Simulation summary

| Crystal | Symmetry | Case | Functional | Remark | Result |
|---|---|---|---|---|---|
| Mo(NO) adsorbed on the Mo(321) surface | - | - | optB88-vdW//rev-vdW-DF2 | the same calculation in rev-vdW-DF2 missed its lab check; a ligand is bound by another atom than usual; some starts fell apart, so it may be short-lived | formation energy (against Mo(s), NH3(g), H2O(g) and H2(g)) 0.78 eV |
| fluorinated β-Ga2O3 (010) surface with an F coverage of 11.6 nm⁻² | - | ligand transfer F* + GeCl4 → Cl* + GeFCl3, which hands Cl to a top Ga atom (originally bonded to 3 F and 2 O), 1.37 nm² surface cell | r2SCAN+rVV10 | this method missed its lab check on barriers; the ligand ends on another atom; the surface is metastable, as it has a lower form | overall barrier (largest rise from any state to a later one, desorption included) 0.64 eV |
| gas-phase reaction ZrOF⁻ → ZrO + F⁻ | - | - | ωB97M-V//ωB97X-D3(BJ) | not checked against measurements; a ground state's spin is unsure; spin-contaminated | dissociation energy at 0 K 4.43 eV |
| H interstitial near the HfO2–Si(001) interface | - | 2.2 Å into the amorphous HfO2 from interface 1, the upper (001) face of Si against HfO2, bonded to 1 O at charge +1, bonded to 1 Hf + 1 Si at charge -1, Fermi level at the VBM of Si, against H2 molecules | HISS | one site in one model; its depth differs with its charge; not checked against measurements | formation energy (charge -1) 1.97 eV |
| electron-induced heterolysis of gas-phase In(PH3) into the In anion and the PH3 cation | - | - | PBE0-D3(BJ)//ωB97X-D3(BJ) | not checked against measurements; an atom's spin-orbit lowering may be too small | thermochemical threshold energy at 0 K 9.51 eV |
| MoSi2-type Ti2Zn | - | after r2SCAN structural relaxation | HSE06 + Boltzmann transport with a constant relaxation time | the same calculation in r2SCAN missed its lab check on Hall coefficients for a constant mean free path | ordinary weak-field Hall coefficient at 295 K (negative if electron-like) (field along a) -1.30 ×10⁻¹⁰ m³/C; ordinary weak-field Hall coefficient at 295 K (negative if electron-like) (field along c) -0.309 ×10⁻¹⁰ m³/C; ordinary weak-field Hall coefficient at 295 K (negative if electron-like) (averaged over directions) -0.968 ×10⁻¹⁰ m³/C |
| the aqueous equilibrium [Si(C2O4)(OH)4]²⁻ + C2H2O4 ⇌ [Si(C2O4)2(OH)2]²⁻ + 2 H2O | - | ligand, in any protonation state: oxalate | PBE0-D3(BJ)/SMD//B3LYP-D4 with 12 explicit outer waters | not checked against measurements, and ωB97M-V/SMD's mean absolute error on binding constants is 1.8 log units | log10 of the equilibrium constant at 25 °C 13.1 |
| Pca2_1 Hf0.5Zr0.5O2 (010) slab in vacuum (6 cation layers) | - | polar axis: c, cation order: alternating Hf/Zr planes, added O (as peroxide): 2 per face per 27 Å² cell | one-shot HSE06 on r2SCAN+rVV10 orbitals and geometries | not checked against measurements; the k-mesh can miss a band edge | ionisation energy (mean of both faces) 8.77 eV; electron affinity (mean of both faces) 4.39 eV; calculated band gap (counting any surface states) 4.37 eV |
| 4H-SiC(0001), with one OH on each top Si atom | - | ordered monolayer of the silanetriol C18H40O3Si (O-H* + R-Si(OH)3 → O-Si(OH)2R* + H2O, R = octadecyl), coverage 4.88 molecules nm⁻², 2 per surface cell | rev-vdW-DF2 | not checked against measurements; on the hexagonally stacked one of this polytype's two terraces; the silanes aren't cross-linked | reaction energy per molecule (from the uncoated surface and the gas, negative if favourable) -1.22 eV; reaction energy per area (from the uncoated surface and the gas, negative if favourable) -5.9 eV/nm² |
| gas-phase reaction Si(CH3)2(N(CH3)2)2 + SiH(OSiH3)3 → SiH(CH3)2(N(CH3)2) + Si(OSiH3)3(N(CH3)2) | - | second reactant: a molecular model of a hydride; surface modeled: silica | PW6B95-D3(BJ)//ωB97X-D3(BJ) | not checked against measurements | activation enthalpy at 298 K (from separated reactants, singlet path) 88.2 kJ/mol |
| amorphous In-Ga-Zn oxide (In:Ga:Zn = 2:2:1) | - | O atom (bonded to 2 In and 1 Ga at 1.86 to 2.13 Å), defect-free, quenched sample 5 | r2SCAN with semicore states | such values missed their lab check; a learned potential made the glass | quadrupole coupling C_Q of ¹⁷O 4.05 MHz |
| monoclinic HfO2 | P21/c | C_Hf, charge-neutral defect, C relaxed from the lattice site to an interstitial-like position next to a vacancy | GGA-PBEsol | - | distance from C to Hf (the nearest Hf among the neighbors of C and of its starting site) 2.56 Å; stretching force constant between C and Hf (the nearest Hf among the neighbors of C and of its starting site) 7.9 eV/Å²; distance from C to O (the 5th nearest O among the neighbors of C and of its starting site) 3.09 Å; stretching force constant between C and O (the 5th nearest O among the neighbors of C and of its starting site) -0.9 eV/Å²; distance from C to O (the 6th nearest O among the neighbors of C and of its starting site) 3.23 Å; stretching force constant between C and O (the 6th nearest O among the neighbors of C and of its starting site) -0.9 eV/Å² |
| addition MoOF4(g) + NH3(g) → Mo(NH2)(OH)F4(g) | - | - | r2SCAN-D4//ωB97X-D3(BJ) | not checked against measurements | reaction enthalpy at 298 K 40.9 kJ/mol |
| the gas-phase reaction SrCp2 + H2O → SrCp(OH) + CpH | - | - | ωB97M-V//PBE0-D3(BJ) | not checked against measurements | reaction enthalpy at 298 K 65.8 kJ/mol; Gibbs energy of reaction at 298 K and 1 bar 61 kJ/mol; Gibbs energy of reaction at 500 K and 1 bar 57 kJ/mol; Gibbs energy of reaction at 700 K and 1 bar 53 kJ/mol |
| CH2OH_ad → HCHO_ad + H_ad on PtSi (011) (Si-terminated, axes b < a < c) | - | - | RPBE//rev-vdW-DF2 | - | activation barrier from the adsorbed reactant 0.99 eV |
| the reaction Al(N(CH3)2)2(acac)* → Al(N(CH3)2)2* + acac* on Al/Ir-terminated IrAl(110) | - | acac: acetylacetonate | harmonic transition-state theory on rev-vdW-DF2 | this method missed its lab check on barriers; the saddle has no imaginary mode on a rigid slab; the barrier may be too low, as DFT didn't follow the whole path | log10 of the forward rate constant in s⁻¹ (200 °C) 5.5; log10 of the forward rate constant in s⁻¹ (300 °C) 7.2; log10 of the forward rate constant in s⁻¹ (400 °C) 8.5; log10 of the backward rate constant in s⁻¹ (300 °C, per site at unit coverages) 7.8; log10 of the reaction probability per collision from the gas (300 °C) 0.0 |
| W | Im-3m | unsupported 0.67-nm-thick nanosheet with (110) faces, made, 3 atomic planes, ordered array of 7 O adatoms per nm² on the upper surface | PBEsol on rescaled r2SCAN geometries | this method missed its lab check on elements' work functions | work function (mean of the top and bottom faces) 5.09 eV |
| zinc-blende SiC (3C, F-43m) containing 7.6×10²⁰ As atoms/cm³ in place of 1.56% of the C atoms | - | neutral dopants in a periodic supercell, undoped r2SCAN lattice parameters, without SOC | TASK on r2SCAN geometries | the same calculation in HSE06 missed its lab check | optical effective mass of the electrons 0.319 m_e; unscreened plasma energy 1.81 eV |
| a-Si3N4 surface bearing 4.3 NH2 groups and 4.3 NH groups per nm² | - | reaction N-H* + HfCl4 → N-HfCl3* + HCl at a full inhibitor layer of benzoic acid (bound by PhCOOH + NH2* → C7H5O2* + NH3; 4.3 per nm²), less one molecule per cell,, 1.16 nm² supercell | ωB97M-V//r2SCAN+rVV10 | not checked against measurements; its edge-sharing tetrahedra may be unusually reactive; one patch of a glass that a learned potential made; the slab has a lower form | transition-state energy (relative to the separated reactants) 0.87 eV; activation barrier (from the adsorbed state) 1.60 eV; shift of the transition-state energy by the inhibitor (inhibited less uninhibited surface, each at its best site) 2.20 eV; reaction energy (from the separated reactants to the adsorbed products) 0.70 eV; reaction energy (from the separated reactants to the separated products) 0.34 eV |
| anatase TiO2 with 1 Dy for Ti and 1 F for O in 8 formula units | - | lowest arrangement found, stress-free, space group Cm, the ideal anatase cell's axes a ≤ b | DFT-LDA | not checked against measurements; the anatase cell is probably only metastable; the cell is polar, so this may be a frozen ferroelectric's response; includes local shifts around the defects | ionic polarization from formal charges 5.8 μC/cm² |
| gas-phase oxidative addition Ir(MeCp) + CH4 → IrH(MeCp)(CH3) | - | - | ωB97M-V//ωB97X-D3(BJ) | this method missed its lab check on activation energies; DFT didn't confirm the whole path; strong spin-orbit coupling is left out | transition-state enthalpy at 298 K (relative to the separated reactants, triplet path, step 2 of 2) -63.5 kJ/mol |
| SiO2 glass with six Si atoms per OH group (represented by Si36O75H6) | - | reaction Si-OH + HF → Si-F + H2O of one molecule with one Si-OH bond, at one 1.6 Å bond picked for a low product, with the attacked Si bonded to 4 O, and the leaving O to 1 H and 1 Si at an angle of 118° to the bond, in the product | r2SCAN+rVV10 | the glass is a bond-switching model | distance from the attacked Si to the molecule's F 1.58 Å |
| isolated neutral Nb–Hg atom pair | - | lowest-energy state found, zero impact parameter, as a function of c.m. collision energy | scalar-relativistic PBE0 | not checked against measurements | distance of closest approach (at 1000 eV) 0.735 Å; distance of closest approach (at 3000 eV) 0.536 Å |
| LiTaO3 | R3c | LiNbO3-type structure, in uniaxial strain normal to (0001), lateral lattice held | r²SCAN | past the first instability in r2SCAN | strain energy (at 12% tensile strain) 112.6 meV/atom; strain energy (at 15% tensile strain) 166.3 meV/atom; strain energy (at 16.8% tensile strain) 201.0 meV/atom; strain energy (at 17.5% tensile strain) 215.1 meV/atom; strain energy (at 18% tensile strain) 225.2 meV/atom; strain energy (at 18.4% tensile strain) 232.1 meV/atom |
| the reaction IrO2* → IrO* + O* on Ir(211) | - | - | optB88-vdW//rev-vdW-DF2 | the same calculation in rev-vdW-DF2 missed its lab check | activation barrier from the adsorbed reactant 0.35 eV |
| gas-phase reaction GeCl2(NH3) → GeCl2 + NH3 | - | - | ωB97M-V//PBE0-D3(BJ) | not checked against measurements | bond dissociation enthalpy at 298 K 83.8 kJ/mol; Gibbs energy of reaction at 298 K and 1 bar 44 kJ/mol; Gibbs energy of reaction at 500 K and 1 bar 17 kJ/mol; Gibbs energy of reaction at 700 K and 1 bar -10 kJ/mol |
| amorphous In-Zn-O with In:Zn = 1:1 | - | O atom (bonded to 3 In and 1 Zn; 2.59 Å from the defect) at interstitial H (charge -1; as H on metal; nearest metals Zn at 1.6 Å, In at 1.9 Å, Zn at 2.4 Å, Zn at 2.7 Å and In at 2.8 Å) | r²SCAN | not checked against measurements; a learned potential made the glass; usually not the lowest form at this charge; without the cell's charged background, about 0.2 eV higher per unit of positive charge; with the core hole its sign may differ | initial-state O 1s binding-energy shift (relative to its element's mean in the defect-free film) -0.25 eV; initial-state O 1s binding-energy shift (relative to the same atom without the defect) -0.36 eV |
| monoclinic ZrO2 | P21/c | C_O-C_O pair, charge +4, at a 3-fold site of O, C1 symmetry, local vibrational mode: the 3rd highest of 3 | HSE06 at r2SCAN's lattice | its lab check passed, but had no case like this | harmonic wavenumber 980 cm-1 |
| RuCp2 adsorbed on bare C54-TiSi2(001) | - | coverage 0.64 × 10¹⁴ cm⁻², molecular state | optB88-vdW | not checked against measurements; partly dissociated, with a bond stretched by over 18%; the thin slab distorts; the surface is metastable, as it has a lower form | adsorption energy (negative if bound) -2.30 eV |
| (10-12)-oriented NbSi2 surface | P6422 | outer planes as cut: Si/Si2/Si/NbSi at depths of 0.0/0.5/0.9/1.3 Å | r2SCAN+rVV10//rev-vdW-DF2 | not checked against measurements | surface energy (at mid-range chemical potentials) 2.37 J/m2 |
| amorphous Ga-Zn-O with Ga:Zn = 1:1 | - | O atom (bonded to 1 Ga and 3 Zn; 2.93 Å from the defect) at interstitial H (charge -1; as H on metal; nearest metals Zn at 1.7 Å, Zn at 1.9 Å, Zn at 2.3 Å, Zn at 2.8 Å and Zn at 3.0 Å) | LAK on r2SCAN geometries | such values missed their lab check; a learned potential made the glass; usually not the lowest form at this charge; includes a lasting rearrangement of the glass | quadrupole coupling C_Q of ¹⁷O 2.28 MHz |
| gas-phase reaction InEt2(hmds) + H2O → InEt(hmds)(OH) + C2H6 | - | hmds: bis(trimethylsilyl)amido | ωB97M-V//PBE0-D3(BJ) | not checked against measurements; the barrier from the reactants' complex may be much higher | activation enthalpy at 298 K (one step, from separated reactants) 53.3 kJ/mol; Gibbs energy of activation at 298 K and 1 bar (one step, from separated reactants) 102 kJ/mol; Gibbs energy of activation at 500 K and 1 bar (one step, from separated reactants) 134 kJ/mol; Gibbs energy of activation at 700 K and 1 bar (one step, from separated reactants) 166 kJ/mol |